Computed values

La₅Ir₃ (P4/ncc) was studied in r2SCAN meta-GGA, where its calculated energy band gap equals 0.00 eV.
LiTl₂V₃F₁₂ (R-3m) was studied in HSE06 hybrid DFT, where its calculated energy band gap equals 3.10 eV.